Calculated properties

L-Mg<sub>2</sub>NF (001) on palmierite-type Ba<sub>3</sub>V<sub>2</sub>O<sub>8</sub> (0001)
functional: r²SCAN+rVV10
separation work: 0.588 J/m2
minimum interfacial distance: 2.09 Å
interfacial dipole: 1.96 eV

trigonal MgBe<sub>2</sub>N<sub>2</sub> (10-11) on cubic GaAs (100)
functional: r²SCAN+rVV10
separation work: 0.639 J/m2
minimum interfacial distance: 2.12 Å
interfacial dipole: -1.50 eV

pyrite CoS<sub>2</sub> (100) on tetragonal TiAl (110), coincidence cell 2
functional: r²SCAN+rVV10
separation work: 3.21 J/m2
minimum interfacial distance: 2.30 Å
work function difference (CoS<sub>2</sub> minus TiAl): 0.772 eV

tetragonal SnF<sub>4</sub> (001) on hexagonal MoSe<sub>2</sub> (0001), coincidence cell 2
functional: r²SCAN+rVV10
separation work: 0.231 J/m2
minimum interfacial distance: 3.06 Å
interfacial dipole: 1.83 eV